Calculated properties

Q: What does PBEsol+SOC give for the point defect Br_O in nickel germanate (space group No. 227) (1/16 substitution)?
A: The net spin magnetic moment per cell is 15.02 Bohr magnetons, the highest spin magnetic moment among all atomic sites is 1.531 Bohr magnetons and the maximum magnitude of the site-projected orbital moment is 0.149 Bohr magnetons.

Task: estimate the PBEsol result for the (0001) Mn3Co surface (space group No. 194) (7.8 Å thick).
Answer: surface energy σ 3.22 J m-2

Task: estimate the MACE-MPA-0 (machine-learned potential) result for Se substituting for P (next to 4 In) in In7AlP2Sb6 (space group Pm) (1 in 4).
Answer: energy of substitution -0.54 eV

Q: What does TM give for the point defect Ni_Pt^× in Fe3PtNi4 (space group No. 139) (32-atom host supercell)?
A: The DOS near E_F (about ±0.4 eV) is 0.782 states/eV per atom, the spin polarization near the Fermi level is -59.63 %, the net spin magnetic moment per cell is 47.63 Bohr magnetons and the highest spin magnetic moment among all atomic sites is 2.906 Bohr magnetons.

Q: What does HSE06 give for the (100) Cd2SnSiAs4 surface (space group No. 82) (14.9 Å thick)?
A: The theoretical VBM–CBM gap is 1.30 eV.

Task: estimate the r2SCAN+rVV10 result for the point defect Pt_Ir in A15 Nb3Ir (1/8 substitution).
Answer: DOS near E_F (about ±0.4 eV) 0.726 states/eV per atom

Q: What does r2SCAN give for the (10-11) AgCu2Sn4 surface (space group No. 166) (7.4 Å thick)?
A: The E_vac − E_F is 4.28 eV.

Q: What does HSE06 give for the point defect Mo_Si^× (next to 1 Mo, 5 Si and 4 Zr) in Zr2MoSi6 (space group No. 21) (36-atom host supercell)?
A: The DOS near E_F (about ±0.4 eV) is 0.273 states/eV per atom.

Task: estimate the r2SCAN result for Hf5MnRh4 (space group No. 123) (remark: without LO-TO splitting).
Answer: highest phonon wavenumber at q = 0 (without LO–TO splitting) 243 cm-1

Q: What does r2SCAN give for CrRu3 (space group No. 187)?
A: The DOS near E_F (about ±0.2 eV) is 0.939 states/eV per atom and the average electron speed at the Fermi level is 4.545 10⁵ m/s.

Q: What does LC-ωPBE give for I substituting for Cl in CdBiS2Cl (space group C2/m) (1 in 6)?
A: The theoretical widest DOS gap near the Fermi level E_F is 7.231 eV and the theoretical HOMO-LUMO gap is 7.231 eV.

Q: What does r2SCAN give for the (110) MoIr2Al surface (space group No. 123) (8.0 Å thick)?
A: The E_vac − E_F is 4.81 eV.

Task: estimate the MS0 result for the point defect V_Zn^× in LaScZn4 (space group No. 216) (24-atom host supercell).
Answer: DOS near E_F (about ±0.4 eV) 0.636 states/eV per atom

Task: estimate the HSE06 result for the (001) yttrium disulfide surface (space group No. 14) (7.7 Å thick).
Answer: theoretical VBM–CBM gap 2.96 eV

Q: What does HISS give for Cu2O (space group Pn-3m)?
A: The theoretical VBM–CBM gap is 2.85 eV.
Experimentally, it has a band gap of 2.0 eV (bulk).

Task: estimate the PBEsol result for the (100) Rh3NiB2 surface (space group No. 12) (5.5 Å thick).
Answer: DOS near E_F (about ±0.2 eV) 1.251 states/eV per atom